DFT (PBEsol) predicts that CrMoCN [P3m1, trigonal] has a net magnetic moment μ of 0.18 Bohr magnetons per atom.
SevenNet-0 (machine-learned potential) predicts that Rb$_{2}$MoPAs [Immm, orthorhombic] (remark: without LO-TO splitting) has an ω$_{max}$(Γ) of 207 cm-1.
DFT (PBEsol) gives ZrTaTi$_{2}$Si$_{4}$ [Pmmm, orthorhombic] (under 4 GPa pressure) a maximum first-shell bond length around silicon of 2.919 Å and a ΔV/V of -2.661 %.
PET-OMat-S (machine-learned potential) predicts that Al$_{3}$Sb$_{2}$Bi [I$\bar{4}$m2, tetragonal] (remark: without LO-TO splitting) has an ω$_{max}$(Γ) of 318 cm-1.
revTPSS gives ordered W$_{0.5}$Mo$_{0.5}$GeSi [Cm, monoclinic] (biaxially strained by -3% in the (010) plane) a density of states within about 0.4 eV of the Fermi energy of 0.166 states/eV per atom.
DFT (PBE) gives V$_{2}$Cd$_{10}$Al$_{3}$ [Pnnm, orthorhombic] a formation enthalpy of 0.21 eV per atom.
DFT (PBEsol) gives W$_{8}$SiCN$_{6}$ [Fmm2, orthorhombic] a lattice constant a of 5.815 Å, a length of lattice vector b of 5.816 Å, a c-axis lattice parameter of 20.35 Å, a ρ of 15.39 g/cm³, an average distance from each atom to its closest neighbor of 2.198 Å and a smallest first-neighbour distance of carbon of 2.264 Å.
WC predicts that HfSnGeSi$_{3}$N$_{8}$ [Pm, monoclinic] (under 4.5 GPa pressure) has an electron band mass of 0.41 m0.
PBE+U predicts that MgCo$_{2}$F$_{8}$ [I422, tetragonal] has a mean atomic volume of 16.4 Å³/atom.
r2SCAN+rVV10 gives Pb$_{4}$Sb$_{2}$S$_{5}$Te$_{2}$ [R$\bar{3}$m, rhombohedral] (uniaxially strained by -2.4% along [1$\bar{1}$00]) a mean atomic volume of 27.5 Å³/atom.
SCAN gives TiTa [Pm$\bar{3}$m, cubic] (remark: doubtful: it includes the strain energy of another functional's geometry) a formation enthalpy of 0.12 eV per atom.
PET-MAD-S 1.6+D3(BJ) (machine-learned potential) gives In2GaAlP4 [R3m] (+2.4% uniaxial strain along [11-20], other dimensions held) a ΔE vs. the undeformed cell of 5.141 meV atom⁻¹ and a uniaxial stress σ (positive in tension) of 2.959 GPa.